{"compound": "ordered Hf₀.₅Zr₀.₅O₂", "space_group": "Cmmm", "system": "Pt interstitial", "method": "DD-RSH-CAM", "remark": "a lower state may be missing; spin-orbit coupling matters here, and is left out; less sure for a partly filled d or f shell; this method missed its lab check", "transition level ε(+4/+2) measured from the VBM [eV]": 2.72, "transition level ε(+4/+2) measured down from the CBM [eV]": 3.80, "transition level ε(+2/0) measured from the VBM [eV]": 3.75, "transition level ε(+2/0) measured down from the CBM [eV]": 2.77, "transition level ε(0/-2) measured from the VBM [eV]": 5.11, "transition level ε(0/-2) measured down from the CBM [eV]": 1.41}